First-principles data

vapor-phase protolysis Si(CH₃)₃(N(CH₃)₂) + PH₃ -> CH₃Si(CH₃)₂PH₂ + HN(CH₃)₂
functional: ωB97M-V//ωB97X-D3(BJ)
enthalpy of reaction at 298 K: 40.4 kJ mol⁻¹
Gibbs free energy of reaction at 100 °C and 1 bar: 32.3 kJ mol⁻¹
Gibbs free energy of reaction at 200 °C and 1 bar: 29.7 kJ mol⁻¹
Gibbs free energy of reaction at 300 °C and 1 bar: 26.9 kJ mol⁻¹
Gibbs free energy of reaction at 400 °C and 1 bar: 24.2 kJ mol⁻¹

4H-SiC, P_C–Mg_Si pair, 4H polytype, charge +2, spin 3/2, on the quasi-cubic site of C and the quasi-cubic site of Si, about C3v symmetry, nucleus: Si with 4 C at 1.85 to 1.93 Å, 1.89 Å from the atom with the most spin, mean of 3 alike
functional: DD-PBE0 on HSE06 geometries
remark: the isotropic part lacks core polarization
²⁹Si isotropic hf coupling (Axx + Ayy + Azz)/3: 7.75 MHz
²⁹Si anisotropic HFCC A_aniso (A∥ = A_iso + 2A_aniso): -0.79 MHz

Si-H-terminated α-cristobalite SiO₂(101) with 4.9 Si-H nm⁻², etch step (*O)3SiH + HF(g) + H2O(g) → (*O)2SiHF + *OH + H2O(g) (HF breaking the Si-O back bond, with H2O as the proton's relay), A_cell = 1.63 nm²
functional: HSE06-D3(BJ)//r2SCAN+rVV10
lowest unoccupied energy level of the slab relative to vacuum after the reaction step and removal of any gaseous product: -0.65 eV

Si₂CN₄ [Aea2, #41], K_Si defect, growth conditions Δμ_K = -1.52 eV and Δμ_Si = -2.98 eV, measured from the elemental solids or gases
functional: r2SCAN with HSE06 band edges
remark: the host itself is unstable; the chemical potentials are unsure; not converged with the cell's size; not checked against measurements
E_form at the VBM (q = +2): 4.09 eV
E_form at the VBM (q = +1): 4.96 eV
E_form at the VBM (q = 0): 6.84 eV
E_form at the VBM (q = -1): 8.38 eV
E_form at the VBM (q = -2): 10.49 eV

ferroelectric orthorhombic HfO₂, Sc_Hf–C_O pair, ground-state configuration in each charge state
functional: HSE06
remark: not checked against measurements
trap level Et − Ev (3+/2+): 2.85 eV
linear pressure coefficient of ε(+3/+2) − E_VBM: -24 meV/GPa
pressure coefficient of the energy separation from the (+3/+2) level up to the CBM: 33 meV/GPa

wurtzite AlN, Ir_Al defect, μ_tot(q = -1) = 3 μB, μ_tot(q = -2) = 2 μB
functional: HISS
total mass-weighted distortion ΔQ (-1/-2): 5.05 amu^½ Å
maximum atomic displacement between charge states -1 and -2: 0.34 Å

cubic GaP, Zr_Ga defect, charge +1, atom: P with 4 Ga at 2.36 to 2.37 Å, 4.5 Å from the defect
functional: HSE06 ΔSCF on r2SCAN geometries
remark: such values missed their lab check, which had only other elements; one k-point can split like atoms by about 0.3 eV
P 2p binding energy shift with respect to the pristine bulk: 0.29 eV

InGaZnO₄ in the amorphous phase, In atom (neighbours O at 2.05, 2.06, 2.07 and 2.13 Å; nearest metal Ga at 3.17 Å; 2.19 Å from the defect) at an O vacancy (charge +2; the missing O was bonded to 3 In; nearest metals In at 2.1 Å, In at 2.2 Å, In at 2.4 Å, Ga at 3.2 Å and In at 3.3 Å)
functional: r2SCAN ΔSCF
remark: not checked against measurements; a learned potential made the glass; without the cell's charged background, about 0.2 eV higher per unit of positive charge
ΔBE(In 3d) relative to the In mean in the defect-free film: 0.65 eV

InAs [F4̄3m, #216], brittle cleavage parallel to the (100) crystallographic plane, interlayer spacing 1.53 Å at the cut, In termination on one face and As on the other
functional: r2SCAN+rVV10 on r2SCAN geometries
remark: not checked against measurements; the clean faces are a reconstruction, which may need heat to form; may depend on the slab's thickness
Griffith work of fracture after relaxation in a 1×1 in-plane cell (both fracture surfaces together): 2.81 J m-2

In-Ga-Zn oxide (amorphous, 5:1:6 metal atomic ratio), In atom (bonded to 5 O; to 6 O without the defect; 2.49 Å from the defect) at an O vacancy with one H 2.5 Å away (charge -1; as H on metal; the missing O was bonded to 2 In and 2 Zn; the metals nearest to the vacant site are In at 1.6 Å, In at 1.9 Å, In at 2.5 Å, Zn at 2.5 Å and Zn at 2.8 Å)
functional: r²SCAN
remark: not checked against measurements; a learned potential made the glass; it may ionize in a larger cell; metals trap two of the electrons, and in HSE06 such forms are almost never as stable as charge +1; includes a lasting rearrangement of the glass; without the cell's charged background, about 0.2 eV higher per unit of positive charge; with the core hole its sign may differ
initial-state In 1s core-level binding energy shift relative to the In average in the defect-free film: -0.03 eV
ΔEB(In 1s, initial state) with respect to the same site in the defect-free cell: 0.20 eV

wurtzite GaN [P63mc], Sc on Ga's site next to a vacancy of Ga, charge 0, spin 3/2, about Cs symmetry, nucleus: Ga with 4 N at 1.92 to 1.95 Å, 1.92 Å from the atom with the most spin, mean of 2 alike
functional: PBEsol on HSE06 geometries
CQ(⁶⁹Ga): 9.90 MHz
net spin within the atom's Voronoi cell: -0.001 electrons

a-InZnO (In:Zn = 1:2), Zn atom (bonded to 4 O; 3.98 Å from the defect) at an O vacancy holding one H (charge +1; as H on metal; the missing O was bonded to 1 In and 3 Zn; nearest metals Zn at 1.9 Å, Zn at 1.9 Å, In at 2.4 Å, Zn at 2.8 Å and In at 3.0 Å)
functional: HSE06 on r2SCAN geometries
remark: such values missed their lab check; a learned potential made the glass; includes a lasting rearrangement of the glass
⁶⁷Zn quadrupolar coupling constant C_Q: 38.1 MHz

CH₃CH₂OH* → CH₂CH₂OH* + H* on Ir(111) at a MeCp precoverage of 1.9 nm⁻², slab cell with a surface area of 1.61 nm²
functional: harmonic transition-state theory on optB88-vdW//rev-vdW-DF2
remark: the same calculation in rev-vdW-DF2 missed its lab check on clean surfaces' barriers; any barrier to entering the layer is left out
log10 of the reactive sticking coefficient at 300 °C, neglecting site blocking by the layer: -6.1

bare Al(111) facet, reaction W(CO)6 → W(CO)5* + CO* (dissociative adsorption), in-plane supercell area 1.10 nm²
functional: r2SCAN+rVV10
remark: this method missed its lab check on barriers
activation energy from the adsorbed state: 0.22 eV
saddle-point energy relative to the separated reactants: -0.14 eV
backward reaction barrier: 0.05 eV
effective energy barrier (largest climb from any state to any later state on the path): 0.22 eV

a Si dangling bond (backed by three Si) with added H near the interface of HfO2/SiO2 on Si(001), 0.6 Å into the Si from interface 1, the upper (001) face of Si against SiO2
functional: r²SCAN
remark: one site in one model; a lower structure may be missing; the same calculation in HSE06 missed its lab check
energy of the passivation reaction with respect to free H₂ molecules, for a Fermi level at the center of the Si bandgap (negative values exothermic): -1.12 eV

hydroxylated α-Al2O3(0001), with 15.3 bridging OH per nm², C atom (in a molecule with no bond to the surface; bonded to 4 C) of intact adsorbed tBuCOOH, coverage 0.73 per nm²
functional: r2SCAN+rVV10
smallest bond length d(C–C): 1.52 Å
largest bond length d(C–C): 1.54 Å
z coordinate relative to the highest non-hydrogen atom of the slab without adsorbate: 4.1 Å

freestanding Hf₀.₅Zr₀.₅O₂ membrane with (110) faces and 6 cation layers, derived from the tetragonal P42/nmc polymorph, Miller indices referred to a 3.6 × 3.6 × 5.2 Å cell, alternating Hf and Zr planes, 1 O each replaced by 2 Cl per surface per 26 Å² cell
functional: r2SCAN+rVV10
remark: not checked against measurements; the film left that phase as it relaxed, and what it became depends on the search
interlayer spacing between cation layers 1 and 2 (numbered from the surface with the higher vacuum level): 2.683 Å
interlayer spacing between cation layers 2 and 3 (numbered from the surface with the higher vacuum level): 2.648 Å
interlayer spacing between cation layers 3 and 4 (numbered from the surface with the higher vacuum level): 2.645 Å
interlayer spacing between cation layers 4 and 5 (numbered from the surface with the higher vacuum level): 2.647 Å
interlayer spacing between cation layers 5 and 6 (numbered from the surface with the higher vacuum level): 2.671 Å

atomic H adsorbed on Al/Ir-terminated IrAl(110) precovered with 2.9 N(CH3)2 per nm², 1.02 nm² cell
functional: rev-vdW-DF2
remark: this method missed its lab check on clean surfaces
formation energy with H₂(g) as the reference state: -0.72 eV
adsorption energy difference from the bare surface (positive if weaker): -0.10 eV

monoclinic Ga₂O₃, Sb_Ga defect, charge +1, spin 1/2, on the Ga site with 6 O at a mean 2.00 Å, about Cs symmetry, nucleus: O with 3 Ga at 1.89 to 2.15 Å and 1 Sb at 2.09 Å, 2.09 Å from the atom with the most spin
functional: PBEsol on HSE06 geometries
remark: this charge is never the stable one
¹⁷O Fermi contact term: -73.1 MHz
¹⁷O dipolar hyperfine coupling T (A∥ = a_iso + 2T): -10.9 MHz
net spin within the atom's Voronoi cell: 0.073 electrons

Cu(CH₃CH(CH₃)NC(CH₂)NCH(CH₃)CH₃)(ads) → Cu(ads) + CH₃CH(CH₃)NC(CH₂)NCH(CH₃)CH₃(ads) on η2-CuAl(001) (mixed Al/Cu termination, cell axes ordered b < c < a)
functional: optB88-vdW//rev-vdW-DF2
remark: the same calculation in rev-vdW-DF2 missed its lab check
activation barrier relative to the adsorbed reactant: 0.91 eV

crystalline HfF₄ [C2/c], etch reaction HfF4(s) + 3 Hdmae(g) → HfF(dmae)3(g) + 3 HF(g) (dmae = 2-dimethylaminoethoxide)
functional: r2SCAN+rVV10
energy change of the overall reaction per etched atom: 2.56 eV

(2×2)-O/Ru(0001), 0.25 ML in hcp hollow sites, band of the symmetric Ru-C stretch of CH2 bonded to C and two Ru (mixed with the skeletal bend at CH2 bonded to C and two Ru; one mode per cell) at the reacting site after the step ZnEt2 → ZnEt* + Et*, 1.0 nm² per periodic cell
functional: rev-vdW-DF2
remark: such values missed their lab check in r2SCAN+rVV10; the product may have lower forms
harm. freq.: 379 cm-1

chlorine transfer from adsorbed SiBr₂Cl₂ to the Si-terminated HfSi(210) surface (b < c < a setting) to form adsorbed SiBr₂Cl
functional: rev-vdW-DF2
remark: the saddle is mainly another motion than the bond's breaking
transition-state Si–Cl bond length for the bond being broken: 2.09 Å
transition-state imaginary-mode wavenumber with immobile slab atoms, sign dropped: 66 cm-1
net charge on the adsorbate at the saddle point (Bader partitioning): -0.43 e
ΔZPE‡ (forward): -0.02 eV

GaEt3 adsorbed on fluorinated monoclinic ZrO2(-111), with 18.0 F per nm², molecularly adsorbed at 0.75 per nm²
functional: ωB97M-V//r2SCAN+rVV10
remark: not checked against measurements; the surface is metastable, as it has a lower form
adsorption energy E_ads (negative = exothermic): -0.80 eV